Computed values

HSE12s gives NiPd2In3 (#164) a V/N of 17 Å³/atom.
MACE-MPA-0 (machine-learned potential) predicts that Zr6CO2 (#162) has a V/N of 16 Å³/atom.
BLYP gives BaAgGa3 (I4mm) (+1.6% biaxial strain in the (001) plane) a V/N of 26 Å³/atom.
PET-OMat-S (machine-learned potential) gives PbCdSn2Te4 (#12) a V/N of 33 Å³/atom.